Computed values

## Bi2Te3-type In2Te3 (R-3m)
HISS+SOC results
computed bandgap: 0.00 eV
observed: In2Te3 (α, F-43m): band gap 1.2 eV (0 K)

## Sc3Sb2Se (Immm)
DFT-PBEsol results
Debye temperature from elastic constants: 328.1 K

## PbTi₃O (Cmcm), lattice parameters set to Zr₃PbO values
DFT-PBEsol results
density of states N(E) averaged over approximately E_F ± 0.2 eV: 1.123 states/eV per atom

## Co₄Pd₄Si₃Ge (I4mm)
HISS results
computed bandgap: 0.00 eV

## InMo₆Si (P4/mmm)
DFT-r2SCAN results
density of states N(E) averaged over approximately E_F ± 0.2 eV: 0.825 states/eV per atom
G_VRH: 66.37 GPa
E_Hill: 181.7 GPa
elastic constant C11: 324.5 GPa
elastic constant C12: 170.3 GPa
elastic constant C13: 199.3 GPa

## Cd3PbSeTe3 (P3m1)
DFT-PBEsol results
CBM effective mass: 0.32 m_0

## Zn₆AgSc (Cmmm), ordered Cmmm structure
SG4 results
computed bandgap: 0.00 eV

## KScPb2O6 (P4/mmm), at 6 GPa
MACE-MPA-0 (machine-learned potential) results
volume: 14.1 Å³ per atom